At the HSE06 hybrid DFT level, ordered MnGa₀.₅Al₀.₅As₂O₈ (P-1, no. 2) shows an E (HSE06) of 143 GPa, a modulus of rigidity of 57.7 GPa, a bulk modulus calculated with the HSE06 hybrid functional of 90 GPa and a Poisson ratio ν of the polycrystalline aggregate of 0.236.
At the r2SCAN meta-GGA level, K2HgSn (Cmcm) shows a B0 of 15 GPa.
According to r2SCAN meta-GGA, a (010)-oriented surface of Tc₂MnB (Cmcm, no. 63) has a surface energy γ of 2.56 J m⁻².
At the r2SCAN meta-GGA level, TaPt (Pmma, no. 51) shows a volumetric mass density of 19.24 g/cm^3, a formation energy ΔEcp relative to the most competing phases of 22 meV atom⁻¹, an atomization energy per atom of 7.49 eV per atom and an electronic DOS g(EF) of 0.46 per eV per atom.
At the r2SCAN meta-GGA level, a (113)-oriented surface of Cs₄PH₂I₃ (Fmm2, no. 42) shows a surface energy γ of 0.15 J m⁻².
At the r2SCAN+U level, a (001)-oriented surface of ZnAlCrO₄ (Imma, no. 74) (remark: may be polar) shows a surface energy γ of 2.05 J m⁻².
According to DFT (PBEsol), the (012) surface of Be3Zn3P4 (Pmm2) has a surface energy γ of 0.49 J m⁻².
According to evGW0, RbZnSb (P63/mmc) has a calculated bandgap energy of 1.42 eV.
At the revTPSS level, ScNbFe2CoSi (Cmc21) shows a calculated bandgap energy of 0.00 eV.
At the r2SCAN meta-GGA level, Ba₂NiRuTe₆ (P-6m2, no. 187) shows a ΔHf of -0.62 eV per atom.
At the r2SCAN meta-GGA level, InTaN (P3m1) shows a volumetric mass density of 10.92 g/cm^3, a formation energy ΔEcp relative to the most competing phases of 353 meV atom⁻¹, an atomization energy per atom of 5.60 eV per atom and an electronic DOS g(EF) of 0.49 per eV per atom.
According to r2SCAN meta-GGA, CuZrNS (Pmn21) has a volume per atom of 15.9 Å^3/atom.
According to r2SCAN meta-GGA, SrAuSnF₇ (Pc, no. 7) has a ΔHf of -2.78 eV per atom.
At the r2SCAN+rVV10 level, Cs₂BaMn₄P₄ (I4/mmm, no. 139) shows a volume per atom of 23.8 Å^3/atom.
At the r2SCAN meta-GGA level, Ba₂La₂NbAs₅ (P-1, no. 2) shows a volume per atom of 32.4 Å^3/atom.
According to r2SCAN meta-GGA, Ga₇Ge₂ (P-1, no. 2) has a volume per atom of 20.1 Å^3/atom.